According to r²SCAN, a Ga atom (bonded to 4 O; 3.65 Å from the defect) at an O vacancy (charge 0; the missing O was bonded to 1 Ga and 2 Zn; nearest metals Ga at 1.5 Å, Zn at 1.7 Å, Zn at 2.8 Å, In at 3.1 Å and Ga at 3.6 Å) in low-density amorphous InGaZnO4 (4.75 g/cm³) (remark: not checked against measurements; a learned potential made the glass; with the core hole its sign may differ) has a ΔE_B(Ga 1s, initial state) with respect to the pristine-film Ga average of 0.42 eV and an initial-state contribution to the Ga 1s binding energy shift, referenced to the same atom with no defect present of -0.25 eV.